DFT results

Lu$_6$Ge$_4$O$_{17}$ [No. 13] was studied in r²SCAN with the gap of HSE06, with independent particles, where its film's extinction coefficient k at 633 nm equals 0.00 and its film's refractive index n at 633 nm equals 1.83.
LaMg$_4$Pd [No. 63] (spin-orbit: if heavy) was studied in isotropic Eliashberg theory in r²SCAN, where its superconducting temperature by isotropic Eliashberg theory equals 0.7 K.
Nb$_2$Sb$_4$O$_{11}$ [No. 2] was studied in r²SCAN with the gap of HSE06, with independent particles, where its film's extinction coefficient k at 532 nm equals 0.00 and its film's refractive index n at 532 nm equals 2.38.
Within linear response in r²SCAN, BaPd$_2$In$_3$ [No. 63] is found to have an electron-phonon coupling λ of 0.51.
Within r²SCAN's bands fitted to HSE06's (with spin-orbit coupling), Ag$_2$ZnSiSe$_3$S [No. 8] (temperature: 900, bands: hse06, doping: 19) is found to have a band gap of the bands used, in HSE06 with spin-orbit coupling, negative for an overlap of 1.51 eV.
Within DFT (r2SCAN), BaMnO$_4$ [No. 62] is found to have a formation energy of -2.21 eV/atom. When it is measured, the formation enthalpy is -282 kcal/mol, or -2.04 eV/atom.
Within hybrid DFT (HSE06), defect chalcopyrite ZnGa2Se4 [I-4] is found to have a complexity factor of the electrons in HSE06 of 1, an electron mass in HSE06, in the lightest direction of 0.17 mₑ, an electron mass in HSE06, in the heaviest direction of 0.22 mₑ, a least vertical distance from the electrons' band to the next, near its edge, in HSE06 of 0.97 eV, an assured complexity factor of the electrons in HSE06 of 1 and an assured density-of-states mass of the electrons in HSE06 of 0.17 mₑ.
the Hg$_2$BeTe$_3$(100) surface [No. 36] was studied in DFT (r2SCAN), where its ionization energy equals 5.23 eV.
Within DFT (r2SCAN), the Ta$_2$S(001) surface [No. 57] is found to have a work function of 4.53 eV.
Ca5VO6 [C2/m] was studied in hybrid DFT (HSE06), where its calculated band gap equals 3.19 eV.
Ca3Sn2O7 [Cmc21] was studied in Meep, on r²SCAN with the gap of HSE06, where its wire-grid extinction ratio at 248 nm equals 2.5 dB and its wire-grid transmittance at 248 nm equals 90 %.
W2CoB2 [Immm] was studied in DFT (r2SCAN), where its shear modulus equals 228 GPa and its Young's modulus equals 564 GPa.
Li$_4$SrPt [No. 51] was studied in r²SCAN, from the Fermi surface, where its mean plasma frequency equals 3.59 eV.
Within DFT (r2SCAN), L12 YAl3 [Pm-3m] is found to have a volume of 19.1 Å³/atom.
ZnBe3Se4 [I-42m] was studied in hybrid DFT (HSE06), where its calculated least direct gap equals 3.54 eV.
Within DD-r²SCANH with spin-orbit coupling, Ba3AlAs3 [Cmce] is found to have an excess of the least direct gap over the band gap by DD-r2SCANH of 0.02 eV.